amorphous SiO2 with 4.1 OH/nm², reaction [C5H9O2]* + MoCl5 → Cl* + [C5H9O2]MoCl4 at a full inhibitor layer of pivalic acid (bound by tBuCOOH + OH* → C5H9O2* + H2O; 2.8 per nm²), less one molecule per cell,, 1.45 nm² cell, gas at 10 Pa
functional: transition-state theory on optB88-vdW//r2SCAN+rVV10
remark: not checked against measurements; a higher saddle may lie on the way; an unconfirmed saddle; one patch of a glass that a learned potential made; the slab has a lower form; with estimated vibrations
log10 of the rate constant of the reaction from the adsorbed state in s⁻¹ (400 °C): -4.6

boron nitride (BN) [F-43m], Na_B defect
functional: DD-RSH-CAM
emission width at 300 K (electron capture at charge -1): 0.71 eV

IGZO (InGaZnO4) [P2/m], Hf_In-O_i complex, with its cations ordered, in its lowest form at each charge
functional: HSE06
remark: the supercell may bias an open shell's anisotropy; it may have changed its form; not checked against measurements
change in formation energy at +2% biaxial strain in the (001) plane (charge +2, Fermi level at the valence band top): 242 meV

amorphous Al2O3 with 7.2 OH/nm², inhibitor layer of dichlorodimethylsilane (bound by SiMe2Cl2 + H* → SiC2H6Cl* + HCl), 1.11 nm² cell
functional: r2SCAN+rVV10
remark: this method missed its lab check on layers' densities and losses; one patch of a glass that a learned potential made; the slab has a lower form
reaction energy per added molecule (from 0 to 0.9 per nm²): -0.74 eV
reaction energy per added molecule (from 0.9 to 1.8 per nm²): -0.75 eV
reaction energy per added molecule (from 1.8 to 2.7 per nm²): -0.41 eV
reaction energy per added molecule (from 2.7 to 3.6 per nm²): 0.12 eV
reaction energy per added molecule (from 3.6 to 4.5 per nm²): 2.40 eV

diamond cubic silicon [Fd-3m], As_Si-V_Si complex, charge 0, spin 1/2, about Cs symmetry, nucleus: As with 3 Si at 2.40 to 2.41 Å, part of the defect, 3.75 Å from the atom with the most spin
functional: PBEsol on HSE06 geometries
quadrupole coupling eQVzz/h of ⁷⁵As: -75.9 MHz
net spin on the atom (in its Voronoi cell): 0.013 electrons

monoclinic hafnium oxide [P21/c], Mg_Hf-N_O complex, charge +2, spin 1/2, on the O site with 3 Hf at a mean 2.08 Å, about C1 symmetry, nucleus: Hf with 7 O at 2.03 to 2.44 Å, 3.51 Å from the atom with the most spin
functional: r2SCAN on HSE06 geometries
net spin on the atom (in its Voronoi cell): 0.004 electrons

niobium at the [1-10] tilt Σ3 (112) symmetric coincidence-site-lattice grain boundary in BCC Mo, substituting for Mo 1.4 Å from the boundary plane, one solute atom per 0.73 nm²
functional: r2SCAN
remark: this method missed its lab check
segregation energy from a substitutional site in bulk Mo (negative if bound): 0.11 eV

0.25 ML O(hcp)/Ru(0001) in the (2×2) phase, reaction Ru(EtCp)2 → C14H17Ru* + H* (dissociative adsorption), 1.01 nm² cell
functional: r2SCAN+rVV10
remark: not checked against measurements
adsorption energy before reaction (negative if bound): -1.56 eV
reaction energy (from the separated reactants to the product): -0.79 eV
reaction energy (from the separated reactants to the product, at the best site found): -0.96 eV

otherwise H-terminated 4H-SiC(000-1) with bilayer steps, reaction SiH3* + H* → SiH2* + H2(g) (elimination from an adsorbed fragment; the group's H leaves with the other site's H) at an atom of a step's edge and the lower terrace's nearest (Si-SiH3 and C-H), 2.62 nm² cell
functional: transition-state theory on HSE06-D3(BJ)//r2SCAN+rVV10
remark: not checked against measurements
log10 of the rate constant of crossing the barrier in s⁻¹ (1100 °C): 1.6
log10 of the rate constant of crossing the barrier in s⁻¹ (1350 °C): 3.3
log10 of the rate constant of crossing the barrier in s⁻¹ (1600 °C): 4.6

gas-phase reaction TeH(NHtBu) → Te + tBuNH2
functional: CCSD(T)//PBE0-D3(BJ)
remark: not checked against measurements; spin-orbit coupling is treated only roughly
reaction enthalpy at 298 K: 50.8 kJ/mol